Computed values

Within r2SCAN+rVV10, the reaction O-SiH2(NHtBu)* + HCOOH → O-SiH2(O2CH)* + tBuNH2 (co-reactant's ligand exchange; following O-H* + SiH2(NHtBu)2 → O-SiH2(NHtBu)* + tBuNH2; the grafted Si is bonded to one O of the surface) on SiO₂(101) (α-cristobalite, 4.9 single silanols/nm²) (periodic cell with a 1.63 nm² cross section) (remark: the saddle covers only a later part of the step) is found to have a computed E_LUMO − E_HOMO of the thin slab in the TS configuration (surface states counted) of 5.68 eV.

The etch step *Zr + *OH + HF(g) + HF(g) → *Zr-F + HF(g) + H2O(g) (HF turning OH into H2O, with a second HF as the proton's relay) on monoclinic-phase ZrO₂(-111) after hydroxylation, with 2.3 nm⁻² terminal OH, 2.3 nm⁻² bridging OH and 2.3 nm⁻² H₂O (periodic slab with a lateral area of 1.33 nm²) was studied in HSE06-D3(BJ)//r2SCAN+rVV10, where its computed Eg of the thin slab before reaction, surface states included equals 5.58 eV, its vacuum-aligned HOMO level of the starting slab equals -7.37 eV, its energy of the lowest unoccupied state of the initial slab, referenced to vacuum equals -1.79 eV, its computed thin-slab band gap including surface states after the reaction step and removal of any gaseous product equals 5.57 eV, its highest occupied orbital energy ε_HOMO of the slab relative to E_vac (post-step, any volatile product removed) equals -7.50 eV and its slab LUMO energy vs. vacuum after reaction, with any gas-phase product removed equals -1.93 eV.

The etch step (*Si)(*SiH)Si(OH)2 + H2O(g) + H2O(g) → (*SiH)Si(OH)3 + *SiH + H2O(g) (H2O breaking the Si-Si back bond, with a second H2O as the proton's relay; once the site has reacted with 1 H2O) on slab of Si(110) whose top-layer atoms are each capped with one H (periodic slab with a lateral area of 1.25 nm²) was studied in HSE06-D3(BJ)//r2SCAN+rVV10 (remark: its k-points omit Γ, so the gap may be too wide), where its computed Eg of the thin slab before reaction, surface states included equals 2.48 eV, its vacuum-aligned HOMO level of the starting slab equals -5.43 eV, its energy of the lowest unoccupied state of the initial slab, referenced to vacuum equals -2.95 eV, its computed thin-slab band gap including surface states after the reaction step and removal of any gaseous product equals 2.55 eV, its highest occupied orbital energy ε_HOMO of the slab relative to E_vac (post-step, any volatile product removed) equals -5.41 eV and its slab LUMO energy vs. vacuum after reaction, with any gas-phase product removed equals -2.86 eV.